Zr$_{4}$CoAg in No. 123; SevenNet-l3i5 (machine-learned potential); cell volume per atom: 19.8 A^3/atom
Cu2GeS3 in Imm2; r2SCAN; cell volume per atom: 18.3 A^3/atom
ZnPt$_{2}$Si$_{2}$ in No. 12; r2SCAN; cell volume per atom: 16.1 A^3/atom
ordered CdS$_{0.8}$Se$_{0.2}$ in No. 160, at 8 GPa; PET-OMat-S (machine-learned potential); cell volume per atom: 23.9 A^3/atom